Simulation summary

At the ωB97M-V/C-PCM//B3LYP-D4 level, the aqueous reaction of H3PO4 with HfF3-NH2 (a model cluster for the oxidised surface of hafnium nitride) that breaks the Hf–N bond (3 additional explicit waters, etchant concentration 1 mol/L, via initial coordination of the entering group to the metal) (remark: this method missed its lab check; includes the metal's uptake of water; the metal may hold too few waters) shows a G_rel of the reactant complex (RC) at 25 °C, with the infinitely separated reactants set to zero of -189.1 kJ/mol, a first transition-state free energy referenced to the reactants at infinite separation (hafnium–oxygen bond formation, 25 °C) of -164.1 kJ/mol, a Gibbs free energy of the intermediate (bond intact, new non-water ligand on the metal) relative to the separated reactants at 25 °C of -225.3 kJ/mol, a G_rel(TS2) at 25 °C (Hf–N bond rupture, isolated reactants = 0) of -176.8 kJ/mol and a ΔG of the product complex vs. separated reactants (25 °C) of -237.5 kJ/mol. According to r2SCAN-D4/SMD//B3LYP-D4, the Si–H bond-breaking reaction of silicon with HF in aqueous media (cluster model: Si(SiH3)3–H) (without additional explicit water molecules, etchant 1 mol L⁻¹, direct path (no adduct)) (remark: this method missed its lab check) has a G_rel of the reactant complex (RC) at 25 °C, with the infinitely separated reactants set to zero of 16.2 kJ/mol, a Gibbs energy of activation Δ‡G from separated reactants (silicon–fluorine bond formation, silicon–hydrogen bond cleavage and hydrogen transfer, T = 25 °C) of 162.8 kJ/mol and a ΔG of the product complex vs. separated reactants (25 °C) of -59.2 kJ/mol. At the LC-ωPBE-D3(BJ)/SMD//B3LYP-D4 level, aqueous Ge–Ge hydrolysis of the germanium model cluster Ge(GeH3)(OH)2–GeH3 (1 further explicit water, in pure water, direct path with no adduct) (remark: this method missed its lab check) shows a G_rel of the reactant complex (RC) at 25 °C, with the infinitely separated reactants set to zero of 16.2 kJ/mol, a ΔG(TS) relative to separated reactants (Ge–O formation, Ge–Ge scission, H transfer, 25 °C) of 169.6 kJ/mol and a ΔG of the product complex vs. separated reactants (25 °C) of 6.4 kJ/mol. According to ωB97M-V/SMD//B3LYP-D4, the aqueous oxidation of the Si-Ge bond of SiH(GeH3)(OH)-GeH3 (a cluster model of SiGe) by peracetic acid with HF (3 further explicit waters, etchant at 1 mol/L, its parts already together, multistep oxidation) (remark: this method missed its lab check) has a G_rel of the reactant complex (RC) at 25 °C, with the infinitely separated reactants set to zero of 19.0 kJ/mol, a Gibbs free energy of the first transition state (Si-O bond formation and H transfer) relative to the separated reactants at 25 °C of 70.9 kJ/mol, a ΔGIM relative to the sum of the isolated reactants (adduct intermediate, T = 25 °C) of 68.7 kJ/mol, a ΔG of the second saddle point relative to separated reactants, Ge-O bond formation, Si-Ge and O-O bond rupture, 2 H transfers, 25 °C of 81.4 kJ/mol and a ΔG of the product complex vs. separated reactants (25 °C) of -440.4 kJ/mol. At the PBE0-D3(BJ)/SMD//B3LYP-D4 level, H3PO4-induced splitting of Zn(OH)(H2O)2-SH (ZnS model cluster) at its Zn–S bond under aqueous conditions (3 additional explicit waters, etchant concentration 1 mol/L, via initial coordination of the entering group to the metal) (remark: this method missed its lab check; includes the metal's uptake of water; the metal may hold too few waters) shows a G_rel of the reactant complex (RC) at 25 °C, with the infinitely separated reactants set to zero of -48.3 kJ/mol, a first transition-state free energy referenced to the reactants at infinite separation (zinc–oxygen bond formation, 25 °C) of -29.0 kJ/mol, a Gibbs free energy of the intermediate (bond intact, new non-water ligand on the metal) relative to the separated reactants at 25 °C of -67.3 kJ/mol, a G_rel(TS2) at 25 °C (Zn–S bond rupture, isolated reactants = 0) of -10.8 kJ/mol and a ΔG of the product complex vs. separated reactants (25 °C) of -6.9 kJ/mol. According to LC-ωPBE-D3(BJ)/SMD//B3LYP-D4, the aqueous reaction between the F⁻ anion and SiF3-C(SiH3)3 (a cluster analogue of SiC or SiCO) that breaks the Si–C linkage (explicit solvation by 3 further H2O, 1 mol dm⁻³ etchant, by an associative mechanism) (remark: this method missed its lab check) has a G_rel of the reactant complex (RC) at 25 °C, with the infinitely separated reactants set to zero of 38.9 kJ/mol, a G(first intermediate, adduct) − G(separated reactants) at 25 °C of -9.4 kJ/mol, a Gibbs energy at 25 °C of the second transition state, where the silicon–oxygen bond forms, referenced to infinitely separated reactants of 6.8 kJ/mol, a Gibbs free energy of the second intermediate (adduct) relative to the separated reactants at 25 °C of 1.9 kJ/mol, a free energy of the third intermediate, with the bond cleaved and a new group attached to the centre, with respect to the isolated reactants at 25 °C of 77.6 kJ/mol and a G(TS4) − G(separated reactants) at 25 °C (TS4 involving 3 H transfers) of 78.7 kJ/mol. According to PBE0-D3(BJ)/SMD//B3LYP-D4, aqueous Ge–Si hydrolysis (cluster: GeH2(OH)-SiH3, model for: SiGe, reagent: H2O, assisting species: H3PO4) (3 additional explicit water molecules, 1 M etchant, direct pathway without adduct formation) (remark: this method missed its lab check) has a G_rel of the reactant complex (RC) at 25 °C, with the infinitely separated reactants set to zero of 15.7 kJ/mol, a TS1 Gibbs energy at 25 °C referenced to the separated reactants (germanium–oxygen bond formation, germanium–silicon bond cleavage and hydrogen transfer) of 161.9 kJ/mol, a Gibbs free energy of the intermediate (bond cleaved, new group on the central atom) relative to the separated reactants at 25 °C of 151.6 kJ/mol, a Gibbs free energy of TS2 (3 H transfers) relative to the separated reactants at 25 °C of 152.4 kJ/mol and a ΔG of the product complex vs. separated reactants (25 °C) of 8.9 kJ/mol. According to r2SCAN-D4/SMD//B3LYP-D4, the aqueous-phase hydrolysis of the Zn-Se linkage by water in the Zn(OH)(H2O)2-SeH cluster representing ZnSe (hydrolysis pathway, in pure water, 3 extra water molecules treated explicitly) (remark: this method missed its lab check; includes the metal's uptake of water; the metal may hold too few waters) has a G_rel of the reactant complex (RC) at 25 °C, with the infinitely separated reactants set to zero of -19.4 kJ/mol, a ΔG(separated reactants → TS) at 25 °C for Zn–Se rupture of 31.8 kJ/mol and a ΔG of the product complex vs. separated reactants (25 °C) of 26.4 kJ/mol. At the ωB97M-V/C-PCM//B3LYP-D4 level, the oxidative attack of H2O2 on the Si–Si bond of the SiGe model cluster Si(OH)3-Si(SiH3)(GeH3)2 in aqueous solution (with 3 extra water molecules treated explicitly, 1 mol L⁻¹ etchant, oxidation via a multistep mechanism) (remark: this method missed its lab check) shows a G_rel of the reactant complex (RC) at 25 °C, with the infinitely separated reactants set to zero of 19.8 kJ/mol, a Gibbs free energy of the first transition state (Si-O bond formation and H transfer) relative to the separated reactants at 25 °C of 80.4 kJ/mol, a ΔGIM relative to the sum of the isolated reactants (adduct intermediate, T = 25 °C) of 82.2 kJ/mol, a ΔG‡ of TS2 measured from the separated reactants at 25 °C (Si–O formation with Si–Si and O–O scission and 2 H transfers) of 100.2 kJ/mol and a ΔG of the product complex vs. separated reactants (25 °C) of -498.9 kJ/mol. According to ωB97M-V/C-PCM//B3LYP-D4, F⁻-induced Si–N bond scission in SiF3-N(SiH3)2 (a cluster representing silicon nitride) in water (associative path, 1 extra explicit water, 1 M etchant) (remark: this method missed its lab check; with so few waters the separated reactants lie too high, so the etchant seems too reactive) has a G_rel of the reactant complex (RC) at 25 °C, with the infinitely separated reactants set to zero of 33.1 kJ/mol, a G(first intermediate, adduct) − G(separated reactants) at 25 °C of -77.7 kJ/mol, a Gibbs energy at 25 °C of the second transition state, where the silicon–oxygen bond forms, referenced to infinitely separated reactants of -51.3 kJ/mol, a Gibbs free energy of the second intermediate (adduct) relative to the separated reactants at 25 °C of -51.6 kJ/mol, a ΔG(TS3, H transfer) vs. separated reactants at 25 °C of -7.6 kJ/mol and a Gibbs free energy of the third intermediate (adduct) relative to the separated reactants at 25 °C of -66.1 kJ/mol. At the r2SCAN-D4/SMD//B3LYP-D4 level, the aqueous cleavage of the W-O bond of WO2(OH)-OWO2OH (a cluster model of WO3) by F⁻ (no further explicit waters, etchant at 1 mol/L, a path on which the metal first binds the new group) (remark: this method missed its lab check; includes the metal's uptake of water; the metal may hold too few waters; with so few waters the separated reactants lie too high, so the etchant seems too reactive; forms with a further bridge, which can be much lower, were left out) shows a G_rel of the reactant complex (RC) at 25 °C, with the infinitely separated reactants set to zero of -102.5 kJ/mol, a Gibbs free energy of the first transition state (W-F bond formation and H transfer) relative to the separated reactants at 25 °C of -99.3 kJ/mol, a Gibbs free energy of the intermediate (bond intact, new non-water ligand on the metal) relative to the separated reactants at 25 °C of -129.3 kJ/mol, a G_rel of transition state 2 (H transfer and W–O bond rupture, 25 °C, zero at the isolated reactants) of -106.4 kJ/mol and a ΔG of the product complex vs. separated reactants (25 °C) of -106.5 kJ/mol. According to ωB97M-V/SMD//B3LYP-D4, aqueous acid attack by H3O⁺ on cluster-modeled InAs (In(OH)2(H2O)-AsH2) with hydrolytic In-As bond rupture (reactants plus 2 explicit H2O, etchant conc. 1 M, hydrolysis route) (remark: this method missed its lab check; includes the metal's uptake of water; the metal may hold too few waters) has a G_rel of the reactant complex (RC) at 25 °C, with the infinitely separated reactants set to zero of -52.3 kJ/mol, a Gibbs energy of TS1 with respect to the separated reactants at 25 °C, step with 3 H transfers of 52.2 kJ/mol, a Gibbs free energy of the intermediate (bond intact, no new ligand other than water on the metal) relative to the separated reactants at 25 °C of -3.7 kJ/mol, a G_rel(TS2) at 25 °C (In–As bond rupture, isolated reactants = 0) of 8.5 kJ/mol and a ΔG of the product complex vs. separated reactants (25 °C) of -7.9 kJ/mol. At the ωB97M-V/C-PCM//B3LYP-D4 level, the cleavage of the Zr–O bond by aqueous HF2⁻ in the Zr(OH)3-OZr(OH)3 cluster model of ZrO2 (3 additional explicit waters, etchant concentration 1 mol/L, via initial coordination of the entering group to the metal) (remark: this method missed its lab check; includes the metal's uptake of water; the metal may hold too few waters; forms with a further bridge, which can be much lower, were left out) shows a G_rel of the reactant complex (RC) at 25 °C, with the infinitely separated reactants set to zero of -92.9 kJ/mol, a first transition-state free energy referenced to the reactants at infinite separation (zirconium–fluorine bond formation, 25 °C) of -77.2 kJ/mol, a relative free energy ΔG of IM1 at 25 °C (bond still intact, new ligand other than water at the metal centre, separated reactants taken as zero) of -163.4 kJ/mol, a Gibbs energy at 25 °C of the second transition state, where the zirconium–fluorine bond forms, referenced to infinitely separated reactants of -140.1 kJ/mol, a ΔG(separated reactants → Int2) at 25 °C, with the bond still intact and a new ligand other than water on the metal of -206.2 kJ/mol and a Gibbs energy of the third transition state relative to the separated reactants (Zr-O forms and Zr-O breaks, 25 °C) of -161.4 kJ/mol. At the ωB97M-V/C-PCM//B3LYP-D4 level, the aqueous cleavage of the B-O bond of B(OH)2-OPO(OH)2 (a cluster model of borophosphosilicate glass) by water (helped by H3PO4) (explicit solvation by 3 further H2O, 1 mol dm⁻³ etchant, by an associative mechanism) (remark: this method missed its lab check) shows a G_rel of the reactant complex (RC) at 25 °C, with the infinitely separated reactants set to zero of -14.0 kJ/mol. According to ωB97M-V/SMD//B3LYP-D4, the aqueous cleavage of the Si-Si bond of Si(OH)3-SiH(SiH3)2 (a cluster model of silicon) by F⁻ (3 further explicit waters, etchant at 1 mol/L, associative path) (remark: this method missed its lab check) has a G_rel of the reactant complex (RC) at 25 °C, with the infinitely separated reactants set to zero of 14.4 kJ/mol, a first transition-state free energy referenced to the reactants at infinite separation (silicon–fluorine bond formation, 25 °C) of 37.4 kJ/mol, a G(first intermediate, adduct) − G(separated reactants) at 25 °C of 25.5 kJ/mol, a relative Gibbs energy of TS2 (Si-Si cleavage, 25 °C, separated reactants = 0) of 31.5 kJ/mol, a ΔG of the second intermediate vs. separated reactants (bond broken, new group bound to the center, 25 °C) of -2.7 kJ/mol and a ΔG(TS3, H transfer) vs. separated reactants at 25 °C of 14.6 kJ/mol. According to r2SCAN-D4/SMD//B3LYP-D4, the cleavage of the Al–O bond by aqueous OH⁻ in the AlCl2(H2O)-OAl(OH)2(H2O) cluster model of Al2O3 (reactants plus 3 explicit H2O, etchant conc. 1 M, hydrolysis route) (remark: this method missed its lab check; includes the metal's uptake of water; the metal may hold too few waters; forms with a further bridge, which can be much lower, were left out) has a G_rel of the reactant complex (RC) at 25 °C, with the infinitely separated reactants set to zero of -72.5 kJ/mol, a ΔG(separated reactants → TS) at 25 °C for Al–O rupture of -49.4 kJ/mol and a ΔG of the product complex vs. separated reactants (25 °C) of -71.2 kJ/mol. According to ωB97M-V/SMD//B3LYP-D4, the HF/H3O⁺ etching of the Si-H bond of the Si(GeH3)3-H cluster (model for SiGe) in water (adduct-free direct pathway, 1 M etchant as a preformed complex, 3 added explicit waters) (remark: this method missed its lab check) has a G_rel of the reactant complex (RC) at 25 °C, with the infinitely separated reactants set to zero of 30.6 kJ/mol, a ΔG‡ vs. separated reactants (Si–F formation, Si–H cleavage, 3 H transfers, 25 °C) of 108.8 kJ/mol and a ΔG of the product complex vs. separated reactants (25 °C) of -33.7 kJ/mol. At the ωB97M-V/C-PCM//B3LYP-D4 level, the splitting of the Si–N linkage of Si(OSiH3)(NH2)2-NHSiH3 (a molecular model of silicon oxynitride) by the H2PO4⁻ anion in aqueous media (explicit solvation by 3 further H2O, 1 mol dm⁻³ etchant, by an associative mechanism) (remark: this method missed its lab check) shows a G_rel of the reactant complex (RC) at 25 °C, with the infinitely separated reactants set to zero of 18.5 kJ/mol, a first transition-state free energy referenced to the reactants at infinite separation (silicon–oxygen bond formation, 25 °C) of 42.7 kJ/mol, a G(first intermediate, adduct) − G(separated reactants) at 25 °C of -15.7 kJ/mol, a G_rel of the 2nd TS (H transfer, 25 °C, reference: reactants at infinite separation) of 10.3 kJ/mol, a Gibbs free energy of the second intermediate (adduct) relative to the separated reactants at 25 °C of 13.4 kJ/mol and a Gibbs energy ΔG of the Si–N bond-breaking transition state TS3 at 25 °C referenced to infinitely separated reactants of 21.6 kJ/mol. According to LC-ωPBE-D3(BJ)/SMD//B3LYP-D4, the aqueous cleavage of the Si-N bond of Si(OH)F2-NHSiH3 (a cluster model of silicon nitride) by F⁻ with NH4⁺ (3 further explicit waters, etchant at 1 mol/L, its parts already together, associative path) (remark: this method missed its lab check) has a G_rel of the reactant complex (RC) at 25 °C, with the infinitely separated reactants set to zero of 16.8 kJ/mol, a first transition-state free energy referenced to the reactants at infinite separation (silicon–fluorine bond formation, 25 °C) of 25.7 kJ/mol, a G(first intermediate, adduct) − G(separated reactants) at 25 °C of -10.7 kJ/mol, a Gibbs free energy of TS2 (2 H transfers) relative to the separated reactants at 25 °C of 33.0 kJ/mol, a Gibbs free energy of the second intermediate (adduct) relative to the separated reactants at 25 °C of 15.2 kJ/mol and a Gibbs free energy of the third intermediate (adduct) relative to the separated reactants at 25 °C of 19.4 kJ/mol. According to PBE0-D3(BJ)/SMD//B3LYP-D4, the aqueous-phase reaction of OH⁻ and N(CH3)4⁺ with the silicon cluster model SiH(OH)2-SiH3 that breaks the Si–Si bond (3 extra explicit H2O, [preassociated etchant] = 1 M, associative mechanism) (remark: this method missed its lab check) has a G_rel of the reactant complex (RC) at 25 °C, with the infinitely separated reactants set to zero of -25.7 kJ/mol, a G(first intermediate, adduct) − G(separated reactants) at 25 °C of 6.0 kJ/mol, a relative Gibbs energy of TS2 (Si-Si cleavage, 25 °C, separated reactants = 0) of 11.6 kJ/mol, a ΔG of the second intermediate vs. separated reactants (bond broken, new group bound to the center, 25 °C) of -29.4 kJ/mol, a ΔG(TS3, H transfer) vs. separated reactants at 25 °C of -26.3 kJ/mol and a ΔG of the product complex vs. separated reactants (25 °C) of -112.0 kJ/mol. At the PBE0-D3(BJ)/SMD//B3LYP-D4 level, aqueous H3PO4 etching of the Si–O bond of Si(OH)3-OC(O)CH3 (cluster model of deposited SiO2) (explicit solvation by 3 further H2O, 1 mol dm⁻³ etchant, by an associative mechanism) (remark: this method missed its lab check) shows a G_rel of the reactant complex (RC) at 25 °C, with the infinitely separated reactants set to zero of 3.1 kJ/mol, a first transition-state free energy referenced to the reactants at infinite separation (silicon–oxygen bond formation, 25 °C) of 33.6 kJ/mol, a ΔGIM relative to the sum of the isolated reactants (adduct intermediate, T = 25 °C) of 15.1 kJ/mol and a ΔG of the product complex vs. separated reactants (25 °C) of -22.8 kJ/mol. At the PBE0-D3(BJ)/SMD//B3LYP-D4 level, the cleavage of the Hf–O bond by aqueous HF2⁻ in the Hf(OH)3-OHf(OH)3 cluster model of HfO2 (3 additional explicit waters, etchant concentration 1 mol/L, via initial coordination of the entering group to the metal) (remark: this method missed its lab check; includes the metal's uptake of water; the metal may hold too few waters; forms with a further bridge, which can be much lower, were left out) shows a G_rel of the reactant complex (RC) at 25 °C, with the infinitely separated reactants set to zero of -65.6 kJ/mol, a Gibbs free energy of the first transition state (Hf-F bond formation and H transfer) relative to the separated reactants at 25 °C of -51.1 kJ/mol, a relative free energy ΔG of IM1 at 25 °C (bond still intact, new ligand other than water at the metal centre, separated reactants taken as zero) of -112.7 kJ/mol, a Gibbs energy at 25 °C of the second transition state, where the hafnium–fluorine bond forms, referenced to infinitely separated reactants of -75.8 kJ/mol, a ΔG(separated reactants → Int2) at 25 °C, with the bond still intact and a new ligand other than water on the metal of -149.3 kJ/mol and a Gibbs energy ΔG of the Hf–O bond-breaking transition state TS3 at 25 °C referenced to infinitely separated reactants of -93.9 kJ/mol. At the r2SCAN-D4/SMD//B3LYP-D4 level, the aqueous hydrolysis of the Si-O bond of the silicon cluster model SiH2(SiH3)-OH (in neat water with 3 additional explicit waters, associative route) (remark: this method missed its lab check) shows a G_rel of the reactant complex (RC) at 25 °C, with the infinitely separated reactants set to zero of 11.5 kJ/mol, a ΔGIM relative to the sum of the isolated reactants (adduct intermediate, T = 25 °C) of 81.9 kJ/mol and a ΔG of the product complex vs. separated reactants (25 °C) of 10.0 kJ/mol. At the ωB97M-V/SMD//B3LYP-D4 level, the HF/H3O⁺ etching of the Ge-H bond of the Ge(SiH3)3-H cluster (model for SiGe) in water (adduct-free direct pathway, 1 M etchant as a preformed complex, 3 added explicit waters) (remark: this method missed its lab check) shows a G_rel of the reactant complex (RC) at 25 °C, with the infinitely separated reactants set to zero of 32.4 kJ/mol, a ΔG‡ vs. separated reactants (Ge–F formation, Ge–H cleavage, 3 H transfers, 25 °C) of 141.3 kJ/mol and a ΔG of the product complex vs. separated reactants (25 °C) of 22.4 kJ/mol. At the ωB97M-V/C-PCM//B3LYP-D4 level, the aqueous-phase reaction of HF with Si(SiH3)(OH)2-SiH3 (Si cluster model) that breaks the Si-Si bond (explicit solvation by 6 further H2O, 1 mol dm⁻³ etchant, by an associative mechanism) (remark: this method missed its lab check) shows a G_rel of the reactant complex (RC) at 25 °C, with the infinitely separated reactants set to zero of 15.9 kJ/mol, a first transition-state free energy referenced to the reactants at infinite separation (silicon–fluorine bond formation, 25 °C) of 63.6 kJ/mol, a G(first intermediate, adduct) − G(separated reactants) at 25 °C of 52.0 kJ/mol, a ΔG of the second intermediate vs. separated reactants (bond broken, new group bound to the center, 25 °C) of 53.3 kJ/mol and a ΔG of the product complex vs. separated reactants (25 °C) of -115.3 kJ/mol. According to ωB97M-V/SMD//B3LYP-D4, Si–H bond cleavage in SiH3-H by NH2O⁻ in aqueous solution (explicit solvation by 3 further H2O, 1 mol dm⁻³ etchant, by an associative mechanism) (remark: this method missed its lab check) has a G_rel of the reactant complex (RC) at 25 °C, with the infinitely separated reactants set to zero of 25.3 kJ/mol, a Gibbs free energy of the first transition state (Si-O bond formation and H transfer) relative to the separated reactants at 25 °C of 39.1 kJ/mol, a ΔGIM relative to the sum of the isolated reactants (adduct intermediate, T = 25 °C) of 5.9 kJ/mol, a ΔG‡ of TS2 (Si–H scission with H transfer, 25 °C) measured from the separated reactants of 68.2 kJ/mol and a ΔG of the product complex vs. separated reactants (25 °C) of -66.2 kJ/mol. At the r2SCAN-D4/SMD//B3LYP-D4 level, the aqueous cleavage of the Si-Si bond of SiH3-SiH3 (a cluster model of silicon) by OH⁻ (2 further explicit waters, etchant at 1 mol/L, associative path) (remark: this method missed its lab check) shows a G_rel of the reactant complex (RC) at 25 °C, with the infinitely separated reactants set to zero of 28.2 kJ/mol, a first transition-state free energy referenced to the reactants at infinite separation (silicon–oxygen bond formation, 25 °C) of 37.8 kJ/mol, a G(first intermediate, adduct) − G(separated reactants) at 25 °C of 26.5 kJ/mol, a ΔG of the second intermediate vs. separated reactants (bond broken, new group bound to the center, 25 °C) of 14.6 kJ/mol, a ΔG(TS3, H transfer) vs. separated reactants at 25 °C of 8.6 kJ/mol and a ΔG of the product complex vs. separated reactants (25 °C) of -78.3 kJ/mol. According to r2SCAN-D4/SMD//B3LYP-D4, Si-Si bond cleavage in SiH2(SiH3)-SiH3 (a cluster model of silicon) by OH⁻ in aqueous solution (no added explicit water, 1 mol L⁻¹ etchant, associative reaction path) (remark: this method missed its lab check; with so few waters the separated reactants lie too high, so the etchant seems too reactive) has a G_rel of the reactant complex (RC) at 25 °C, with the infinitely separated reactants set to zero of 13.2 kJ/mol, a first transition-state free energy referenced to the reactants at infinite separation (silicon–oxygen bond formation, 25 °C) of 25.9 kJ/mol, a G(first intermediate, adduct) − G(separated reactants) at 25 °C of -24.5 kJ/mol, a ΔG of the second intermediate vs. separated reactants (bond broken, new group bound to the center, 25 °C) of -28.0 kJ/mol, a ΔG(TS3, H transfer) vs. separated reactants at 25 °C of -27.9 kJ/mol and a ΔG of the product complex vs. separated reactants (25 °C) of -90.5 kJ/mol. At the ωB97M-V/SMD//B3LYP-D4 level, the Si(SiH3)F2-H + H2O2 + HCl reaction in water oxidizing the Si-H bond (silicon cluster model) (nonconcerted oxidation, 3 additional explicit H₂O, 1 M preformed etchant complex) (remark: this method missed its lab check) shows a G_rel of the reactant complex (RC) at 25 °C, with the infinitely separated reactants set to zero of 18.6 kJ/mol, a ΔGIM relative to the sum of the isolated reactants (adduct intermediate, T = 25 °C) of 54.2 kJ/mol, a Gibbs energy of the second transition state relative to the separated reactants (Si-O forms, H-O forms, Si-H breaks, O-O breaks and H transfer, 25 °C) of 102.5 kJ/mol and a ΔG of the product complex vs. separated reactants (25 °C) of -450.8 kJ/mol. At the ωB97M-V/SMD//B3LYP-D4 level, aqueous acid attack by H3O⁺ on cluster-modeled low-k organosilicate (Si(CH3)2(OH)-OH) with hydrolytic Si-O bond rupture (explicit solvation by 3 further H2O, 1 mol dm⁻³ etchant, by an associative mechanism) (remark: this method missed its lab check; probably too high, as the hydronium must stay beside the bond) shows a G_rel of the reactant complex (RC) at 25 °C, with the infinitely separated reactants set to zero of 30.3 kJ/mol, a ΔGIM relative to the sum of the isolated reactants (adduct intermediate, T = 25 °C) of 73.8 kJ/mol and a ΔG of the product complex vs. separated reactants (25 °C) of 29.5 kJ/mol. At the ωB97M-V/C-PCM//B3LYP-D4 level, the aqueous oxidation of the Si-Sb bond of SiH2(OH)-SbH2 (a cluster model of antimony-doped silicon) by H2O2 with HF (microsolvated by 3 additional waters, 1 M etchant with its components preassociated, oxidation in a single step) (remark: this method missed its lab check) shows a G_rel of the reactant complex (RC) at 25 °C, with the infinitely separated reactants set to zero of 22.4 kJ/mol, a relative Gibbs energy of the TS referenced to separated reactants (Si-O forms, Sb-O forms, Si-Sb breaks, O-O breaks, 3 H transfers, 25 °C) of 94.4 kJ/mol and a ΔG of the product complex vs. separated reactants (25 °C) of -426.9 kJ/mol. At the r2SCAN-D4/SMD//B3LYP-D4 level, the Ge-Ge bond oxidation of GeH(GeH3)(OH)-GeH3 (germanium cluster model) by peracetic acid with HF in aqueous solution (nonconcerted oxidation, 3 additional explicit H₂O, 1 M preformed etchant complex) (remark: this method missed its lab check) shows a G_rel of the reactant complex (RC) at 25 °C, with the infinitely separated reactants set to zero of 17.2 kJ/mol, a ΔGIM relative to the sum of the isolated reactants (adduct intermediate, T = 25 °C) of 28.0 kJ/mol, a ΔG_TS2 relative to the separated reactants, 2 Ge-O bond formations with Ge-Ge and O-O scission, 25 °C of 59.0 kJ/mol and a ΔG of the product complex vs. separated reactants (25 °C) of -351.7 kJ/mol.